First-principles data

At the PBEsol on HSE06 geometries level, Zn replacing La (Zn_La) in hexagonal La2O3 [#164] (charge +2, spin 3/2, about C3v symmetry, nucleus: La with 7 O at 2.34 to 2.76 Å, 2.75 Å from the atom with the most spin, mean of 3 alike) (remark: a lower, rearranged state exists; the ground state is unsure; the isotropic part lacks core polarization) shows a ¹³⁹La isotropic hyperfine coupling constant of -5.62 MHz and a b(¹³⁹La) (A∥ = a_iso + 2b) of 0.45 MHz.